Task: estimate the harmonic transition-state theory on RPBE//rev-vdW-DF2 result for the reaction ZrI* + H* → Zr* + HI* on Si-terminated ZrSi2(021) (axes c < a < b) (remark: the path's real top is probably higher; probably too high; only an estimate, as no saddle converged).
Answer: 200 °C forward rate constant per site at unit coverages, log10(k/s⁻¹) -13.1, 300 °C forward rate constant per site at unit coverages, log10(k/s⁻¹) -8.4, 400 °C forward rate constant per site at unit coverages, log10(k/s⁻¹) -5.0 and log10 of the reverse rate constant in s⁻¹ at 300 °C, per site at unit coverages 13.1

Q: What does harmonic transition-state theory on optB88-vdW//rev-vdW-DF2 give for CH$_3$C(CH)(O)O* + O* -> CH$_3$C(C)(O)O* + OH* on Ir (100) (remark: the same calculation in rev-vdW-DF2 missed its lab check on barriers)?
A: The 200 °C forward rate constant per site at unit coverages, log10(k/s⁻¹) is 5.6, the 300 °C forward rate constant per site at unit coverages, log10(k/s⁻¹) is 6.9, the 400 °C forward rate constant per site at unit coverages, log10(k/s⁻¹) is 7.8 and the log10 of the reverse rate constant in s⁻¹ at 300 °C, per site at unit coverages is 7.7.

Task: estimate the harmonic transition-state theory on RPBE//rev-vdW-DF2 result for the reaction CH3OH* → CH2OH* + H* on Ru(10-15) precovered with 5.9 C2H5 per nm² (1.35 nm² cell) (remark: the layer has a lower arrangement that the search missed; the barrier may be too high, as the path starts above the reactants' lowest state; the layer rearranges into a higher form than its reference, and a lower one may exist; the search may have missed a lower arrangement of the layer; the reactant is unbound in this method, so this means little).
Answer: log10 of the forward rate constant in s⁻¹ at 200 °C -1.7, log10 of the forward rate constant in s⁻¹ at 300 °C 0.7 and log10 of the forward rate constant in s⁻¹ at 400 °C 2.4

Task: estimate the harmonic transition-state theory on RPBE//rev-vdW-DF2 result for the reaction Al(CH3CH(CH2)CH3)2(hfac)* → Al(CH3CH(CH2)CH3)2* + hfac* on Al/Cu-terminated θ-CuAl2(101) (hfac: hexafluoroacetylacetonate) (remark: the surface itself rearranges; DFT didn't follow the whole path; the reactant is unbound in this method, so this means little).
Answer: log10 of the forward rate constant in s⁻¹ at 200 °C 8.1, log10 of the forward rate constant in s⁻¹ at 300 °C 9.3 and log10 of the forward rate constant in s⁻¹ at 400 °C 10.1

Task: estimate the harmonic transition-state theory on optB88-vdW//rev-vdW-DF2 result for the dissociation of adsorbed Al(CH$_3$)$_2$F into adsorbed Al(CH$_3$)$_2$ and F on Pt(111) (remark: the same calculation in rev-vdW-DF2 missed its lab check on barriers; a bond is so stretched that an adsorbate may be little more than its pieces; the barrier may be far too high, as the path may not begin at the reactant's lowest pose; a reactant or product has no intact minimum).
Answer: log10 of the forward rate constant in s⁻¹ at 200 °C -4.1, log10 of the forward rate constant in s⁻¹ at 300 °C -1.1 and log10 of the forward rate constant in s⁻¹ at 400 °C 1.0

Task: estimate the harmonic transition-state theory on RPBE//rev-vdW-DF2 result for the reaction MoF$_5$* + SiCl$_3$* → MoF$_4$* + SiCl$_3$F* on the Si-terminated Mo$_5$Si$_3$(110) surface (remark: a much lower path may exist; further bonds break past the saddle).
Answer: 200 °C forward rate constant per site at unit coverages, log10(k/s⁻¹) -5.6, 300 °C forward rate constant per site at unit coverages, log10(k/s⁻¹) -2.4, 400 °C forward rate constant per site at unit coverages, log10(k/s⁻¹) -0.1 and log10 of the reverse rate constant in s⁻¹ at 300 °C, per site at unit coverages -5.1

Task: estimate the harmonic transition-state theory on RPBE//rev-vdW-DF2 result for the reaction HfCpN* → Hf(Cp)* + N* on Hf/N-terminated HfN(100).
Answer: log10 of the forward rate constant in s⁻¹ at 200 °C -13.8, log10 of the forward rate constant in s⁻¹ at 300 °C -9.2, log10 of the forward rate constant in s⁻¹ at 400 °C -5.9 and log10 of the reverse rate constant in s⁻¹ at 300 °C, per site at unit coverages 9.6

Q: What does harmonic transition-state theory on optB88-vdW//rev-vdW-DF2 give for the reaction Rh(acac)(cod)* → Rh(cyclo[CH2CH2CHCHCH2CHCHCH])(acac)* + H* on Rh(211) precovered with 11.2 H per nm² (1.78 nm² cell, acac: acetylacetonate, cod: 1,5-cyclooctadiene) (remark: the same calculation in rev-vdW-DF2 missed its lab check on clean surfaces' barriers; may be too fast, as any rise to the separated fragments isn't counted)?
A: The log10 of the forward rate constant in s⁻¹ at 200 °C is 3.8, the log10 of the forward rate constant in s⁻¹ at 300 °C is 5.4 and the log10 of the forward rate constant in s⁻¹ at 400 °C is 6.6.

Task: estimate the harmonic transition-state theory on r²SCAN+rVV10//rev-vdW-DF2 result for the reaction Zr(CH3)* + H* → Zr* + CH4* on Al-terminated D023-ZrAl3(110) (remark: the same calculation in rev-vdW-DF2 missed its lab check on barriers; the saddle is only one stage's, and another may be higher; a lower minimum lies just before the saddle; DFT didn't follow the whole path).
Answer: 200 °C forward rate constant per site at unit coverages, log10(k/s⁻¹) 6.2, 300 °C forward rate constant per site at unit coverages, log10(k/s⁻¹) 7.2 and 400 °C forward rate constant per site at unit coverages, log10(k/s⁻¹) 7.9

Task: estimate the harmonic transition-state theory on RPBE//rev-vdW-DF2 result for SiHCl* → SiH* + Cl* on the Si/Ti-terminated C54-TiSi$_2$(131) surface (lattice parameters a < b < c) (remark: the saddle has no imaginary mode on a rigid slab).
Answer: log10 of the forward rate constant in s⁻¹ at 200 °C 12.4, log10 of the forward rate constant in s⁻¹ at 300 °C 12.4, log10 of the forward rate constant in s⁻¹ at 400 °C 12.4 and log10 of the reverse rate constant in s⁻¹ at 300 °C, per site at unit coverages 6.2

Task: estimate the harmonic transition-state theory on rev-vdW-DF2 result for Al(CH$_3$)$_2$Cl(ads) → Al(CH$_3$)Cl(ads) + CH$_3$(ads) on the Al-terminated (100) surface of RuAl at a PF$_3$ precoverage of 1.9 nm⁻² (1.07 nm² cell) (remark: this method missed its lab check on clean surfaces' barriers; an adsorbed state may be short-lived; the surface itself rearranges; may be too fast, as any rise to the separated fragments isn't counted).
Answer: log10 of the forward rate constant in s⁻¹ at 200 °C 6.0, log10 of the forward rate constant in s⁻¹ at 300 °C 7.4 and log10 of the forward rate constant in s⁻¹ at 400 °C 8.3

Q: What does harmonic transition-state theory on optB88-vdW//rev-vdW-DF2 give for scission of surface-bound W(CO)$_3$ into surface-bound W(CO)$_2$ and CO on W(110) (remark: the same calculation in rev-vdW-DF2 missed its lab check on barriers; only an estimate, as no saddle converged)?
A: The log10 of the forward rate constant in s⁻¹ at 200 °C is 7.6, the log10 of the forward rate constant in s⁻¹ at 300 °C is 8.6, the log10 of the forward rate constant in s⁻¹ at 400 °C is 9.3 and the log10 of the reverse rate constant in s⁻¹ at 300 °C, per site at unit coverages is 7.1.

Q: What does harmonic transition-state theory on rev-vdW-DF2 give for MoO$_2$Cl$_2$* → MoO$_2$Cl* + Cl* on Mo(110) precovered with 10.7 O/nm² (1.12 nm² cell) (remark: this method missed its lab check on clean surfaces' barriers; the layer rearranges into a higher form than its reference, and a lower one may exist; an adsorbed state may be short-lived; it may split as it lands; the layer has a lower arrangement that the search missed; the saddle has no imaginary mode on a rigid slab; DFT didn't follow the whole path; may be too fast, as any rise to the separated fragments isn't counted)?
A: The log10 of the forward rate constant in s⁻¹ at 200 °C is 11.3, the log10 of the forward rate constant in s⁻¹ at 300 °C is 11.5 and the log10 of the forward rate constant in s⁻¹ at 400 °C is 11.6.

Task: estimate the harmonic transition-state theory on r²SCAN+rVV10//rev-vdW-DF2 result for the reaction SiH2Cl2* → SiHCl2* + H* on Ni-terminated δ-Ni2Si(100) (axes b < a < c) precovered with 5.7 CO per nm² (1.05 nm² cell) (remark: the same calculation in rev-vdW-DF2 missed its lab check on clean surfaces' barriers; the layer rearranges into a higher form than its reference, and a lower one may exist; an adsorbed state may be short-lived).
Answer: log10 of the forward rate constant in s⁻¹ at 200 °C 13.0, log10 of the forward rate constant in s⁻¹ at 300 °C 13.0 and log10 of the forward rate constant in s⁻¹ at 400 °C 13.0

Task: estimate the harmonic transition-state theory on r²SCAN+rVV10//rev-vdW-DF2 result for the reaction CH3C(CH3)NCHCHN* → CH3C(CH2)NCHCHN* + H* on Al-terminated NiAl(100) (remark: the same calculation in rev-vdW-DF2 missed its lab check on barriers).
Answer: log10 of the forward rate constant in s⁻¹ at 200 °C 2.4, log10 of the forward rate constant in s⁻¹ at 300 °C 4.4, log10 of the forward rate constant in s⁻¹ at 400 °C 5.8 and log10 of the reverse rate constant in s⁻¹ at 300 °C, per site at unit coverages -1.0

Task: estimate the harmonic transition-state theory on r²SCAN+rVV10//rev-vdW-DF2 result for the reaction cyclo[CH(SiI2)CHCHCHCH]* → cyclo[CH(SiI)CHCHCHCH]* + I* on Si-terminated hexagonal MoSi2(10-11) (remark: the same calculation in rev-vdW-DF2 missed its lab check on barriers; the surface itself rearranges; the saddle has no imaginary mode on a rigid slab; the barrier may be too low, as DFT didn't follow the whole path).
Answer: log10 of the forward rate constant in s⁻¹ at 200 °C 9.0, log10 of the forward rate constant in s⁻¹ at 300 °C 9.6, log10 of the forward rate constant in s⁻¹ at 400 °C 10.0 and log10 of the reverse rate constant in s⁻¹ at 300 °C, per site at unit coverages -0.4

Q: What does harmonic transition-state theory on RPBE//rev-vdW-DF2 give for CHCHCHCHCHCCHCH(ads) → CHCHCCHCH(ads) + CHCHCH(ads) on η2-phase CuAl(001), Al/Cu-terminated, Miller indices referred to axes b < c < a (remark: the surface itself rearranges)?
A: The log10 of the forward rate constant in s⁻¹ at 200 °C is 1.7, the log10 of the forward rate constant in s⁻¹ at 300 °C is 3.6, the log10 of the forward rate constant in s⁻¹ at 400 °C is 5.0 and the log10 of the reverse rate constant in s⁻¹ at 300 °C, per site at unit coverages is 0.8.

Task: estimate the harmonic transition-state theory on RPBE//rev-vdW-DF2 result for the reaction SiH2Cl2* → SiH2Cl* + Cl* on Ni/Si-terminated NiSi(111) precovered with 1.3 iPr-amd per nm² (1.54 nm² cell, iPr-amd: N,N'-diisopropylacetamidinate) (remark: the reactant is unbound in this method, so this means little).
Answer: log10 of the forward rate constant in s⁻¹ at 200 °C 2.3, log10 of the forward rate constant in s⁻¹ at 300 °C 3.9 and log10 of the forward rate constant in s⁻¹ at 400 °C 5.1

Task: estimate the harmonic transition-state theory on RPBE//rev-vdW-DF2 result for the reaction Ni(iPr-dad)* → Ni(CH3CH(CH3)NCHCHNC(CH3)CH3)* + H* on Al-terminated Ni2Al3(10-11) (iPr-dad: 1,4-diisopropyl-1,4-diazabutadiene).
Answer: log10 of the forward rate constant in s⁻¹ at 200 °C 4.7, log10 of the forward rate constant in s⁻¹ at 300 °C 6.2, log10 of the forward rate constant in s⁻¹ at 400 °C 7.2 and log10 of the reverse rate constant in s⁻¹ at 300 °C, per site at unit coverages 8.6

Task: estimate the harmonic transition-state theory on optB88-vdW//rev-vdW-DF2 result for the reaction CoCp(CO)2* → Co(CO)2* + (Cp)* on Si-terminated CoSi2(111) precovered with 2.0 (Cp) per nm² (1.49 nm² cell) (remark: the same calculation in rev-vdW-DF2 missed its lab check on clean surfaces' barriers; the layer rearranges into a higher form than its reference, and a lower one may exist; the search may have missed a lower arrangement of the layer; DFT didn't follow the whole path; may be too fast, as any rise to the separated fragments isn't counted).
Answer: log10 of the forward rate constant in s⁻¹ at 200 °C 3.0, log10 of the forward rate constant in s⁻¹ at 300 °C 4.9 and log10 of the forward rate constant in s⁻¹ at 400 °C 6.3

Q: What does harmonic transition-state theory on rev-vdW-DF2 give for the reaction Sc(acac)3* → Sc(CH3C(O)CHC(CH2)O)(acac)2* + H* on Al/Sc-terminated Al3Sc(111) precovered with 4.9 CH3 per nm² (2.03 nm² cell, acac: acetylacetonate) (remark: this method missed its lab check on clean surfaces' barriers; may be too fast, as any rise to the separated fragments isn't counted)?
A: The log10 of the forward rate constant in s⁻¹ at 200 °C is 2.8, the log10 of the forward rate constant in s⁻¹ at 300 °C is 4.6 and the log10 of the forward rate constant in s⁻¹ at 400 °C is 5.9.

Q: What does harmonic transition-state theory on rev-vdW-DF2 give for the reaction Pt(CH3)2(CO)2* → Pt(CH3)2(CO)* + CO* on Si-terminated PtSi(011) (axes b < a < c) precovered with 2.5 H per nm² (1.58 nm² cell) (remark: this method missed its lab check on clean surfaces' barriers; it may split as it lands; only an estimate, as no saddle converged; may be too fast, as any rise to the separated fragments isn't counted)?
A: The log10 of the forward rate constant in s⁻¹ at 200 °C is 8.6, the log10 of the forward rate constant in s⁻¹ at 300 °C is 9.3 and the log10 of the forward rate constant in s⁻¹ at 400 °C is 9.8.

Q: What does harmonic transition-state theory on r²SCAN+rVV10//rev-vdW-DF2 give for the reaction Co(Me-amd)2* → Co(CH3NC(CH3)NCH2)(Me-amd)* + H* on Co/Si-terminated CoSi(100) precovered with 2.6 Me-amd per nm² (1.56 nm² cell, Me-amd: N,N'-dimethylacetamidinate) (remark: the same calculation in rev-vdW-DF2 missed its lab check on clean surfaces' barriers; the surface itself rearranges; the energy of spin polarization is rev-vdW-DF2's; the layer rearranges into a higher form than its reference, and a lower one may exist; the slab's lower magnetic state isn't used; may be too fast, as any rise to the separated fragments isn't counted; may be bound too weakly, as this method favours another spin)?
A: The log10 of the forward rate constant in s⁻¹ at 200 °C is 9.2, the log10 of the forward rate constant in s⁻¹ at 300 °C is 10.1 and the log10 of the forward rate constant in s⁻¹ at 400 °C is 10.8.